DFT results

YCrCl6 in C2, No. 5 was studied in r²SCAN+U+rVV10, where its net magnetization equals 0.38 Bohr magnetons per atom.